Calculated properties

According to PBEsol, Ga₄Al₂P₅As in Cm, no. 8 (-1% equibiaxial strain in (001)) has a maximum first-shell bond length around aluminum of 2.417 Å and a strain along the (001) plane normal of 0.765 %. According to PBE, Ce₂Al₂GeSi in Imm2, no. 44 has a maximum first-shell bond length around aluminum of 2.470 Å. According to PBE, Co₂AlBi in P2₁, no. 4 (+1% strain applied along the [010] axis) has a maximum first-shell bond length around aluminum of 2.802 Å and an average strain perpendicular to the loading direction of -0.358 %. At the LDA level, ordered Ga₀.₂Al₀.₈As in Imm2, no. 44 shows a maximum first-shell bond length around aluminum of 2.444 Å. At the PBEsol level, Ga4AlP4As in Imm2 (+1.6% biaxial strain in the (001) plane) shows a maximum first-shell bond length around aluminum of 2.439 Å and a strain along the (001) plane normal of -1.490 %. At the PBE level, ordered Ga₀.₇₅Al₀.₂₅N in Cm, no. 8 (+3% equibiaxial strain in (100)) shows a maximum first-shell bond length around aluminum of 1.960 Å and a strain along the (100) plane normal of -1.360 %. At the PBEsol level, In₂Al₂S₅O in C2, no. 5 (+1% strain applied along the [100] axis) shows a maximum first-shell bond length around aluminum of 2.042 Å and an average strain perpendicular to the loading direction of -0.327 %. At the r2SCAN level, TiRu₃Al₆ in Amm2, no. 38 (at 10 GPa) shows a maximum first-shell bond length around aluminum of 3.042 Å and a relative change in volume ΔV/V0 of -5.098 %.